Computed values

DFT-PBE run on molybdenum nickel phosphide (Mo₃Ni₂P) (space group Fd3̄m) finished: unit-cell parameter a = 10.78 Å
DFT-PBEsol run on hcp zinc, pressurized to 2 GPa finished: unit-cell parameter a = 2.600 Å, c = 4.737 Å, mass density = 7.829 g cm⁻³, mean nearest-neighbour distance = 2.600 Å, minimum first-shell distance around Zn = 2.600 Å, maximum first-shell Zn–neighbour separation r_max = 2.804 Å; vs experimental value: Zn (hcp, P63/mmc) at ambient pressure: a = 2.66, c = 4.96 Å, density 7.14 g/cm³ (293 K)